First-principles data

We ran DFT (PBEsol) on ZrMoRu (I4mm) and found that its θD^el is 334.6 K.

When NbZrCu2 (P4mm) is calculated with hybrid DFT (HSE06), the θD^el is 345.0 K.

When TaNiTi2 (P4/mmm) is calculated with DFT (PBEsol), the θD^el is 264.5 K.

When BaCa2C3N6 (C2/m) is calculated with PET-OMAD-S (machine-learned potential), the θD^el is 316.5 K.

When V5Pd (Cmmm) is calculated with DFT (PBEsol), the θD^el is 457.1 K.

When MoPt2Cu (P4/mmm) is calculated with hybrid DFT (HSE06), the θD^el is 369.8 K.

When Ti2GeN (R-3m) is calculated with HISS, the θD^el is 396.2 K.

When IrCu2Al4 (Cmmm) is calculated with DFT (PBEsol), the θD^el is 485.4 K.

We ran DFT (PBEsol) on SrAuF5 (P-1) and found that its θD^el is 195.4 K.

We ran DFT (PBEsol) on NaAgCaPbCl6 (R3) and found that its θD^el is 160.9 K.

When As4O7 (P-1) is calculated with hybrid DFT (HSE06), the θD^el is 294.1 K.

When ScS (P-6m2) is calculated with DFT (PBEsol), the θD^el is 545.2 K.

When KGaSiSeS3 (P1) is calculated with DFT (PBEsol), the θD^el is 200.2 K.

When ordered W0.5Mo0.5Rh (I4/mmm) is calculated with DFT (PBEsol), the θD^el is 469.6 K.

We ran DFT (PBEsol) on Sc3As2Se (Immm) and found that its θD^el is 421.2 K.

We ran DFT (PBEsol) on Mg2PbGeN4 (Pmn21) and found that its θD^el is 460.3 K.

When AgZn2GaS4 (I-42m) is calculated with DFT (PBEsol), the θD^el is 307.4 K.

We ran DFT-LDA on LiMgTeI (R3m) and found that its θD^el is 153.2 K.

We ran PET-OMAD-S (machine-learned potential) on ScVO4 (Cmcm) and found that its θD^el is 519.4 K.

We ran DFT (PBEsol) on K2Cd2STe2 (C2/m) and found that its θD^el is 138.0 K.

When AlNbO4 (I-4m2) is calculated with DFT (PBEsol), the θD^el is 573.2 K.

When BeZn2SeTe2 (P3m1) is calculated with DFT (PBEsol), the θD^el is 267.4 K.

When Lu3FeSb (Pm-3m) is calculated with DFT (r2SCAN), the θD^el is 186.9 K.

We ran DFT (PBEsol) on ZrIn2Al (I4/mmm) and found that its θD^el is 365.5 K.

When TaB2 (Pmmn) is calculated with DFT (PBEsol), the θD^el is 576.4 K. Measurements on TaB2 (P6/mmm) find a Debye temperature of 452 K (calorimetric, low-temperature heat capacity).

We ran DFT (PBEsol) on MgGeN2 (Cm) and found that its θD^el is 616.0 K.

When BaMgCd (P-6m2) is calculated with DFT (PBEsol), the θD^el is 158.6 K.

We ran DFT (r2SCAN) on ordered Mg0.2Cd0.8Te (I-4m2) and found that its θD^el is 166.5 K.

We ran PET-OMAD-S (machine-learned potential) on In3As2Sb (Cmc21) and found that its θD^el is 207.2 K.

When PtPd (P-6m2) is calculated with DFT (r2SCAN), the θD^el is 226.9 K.

When Hf3MoSi2 (Cmmm) is calculated with DFT (PBEsol), the θD^el is 315.1 K.

We ran HISS on HfAlC2 (P4/mmm) and found that its θD^el is 515.3 K.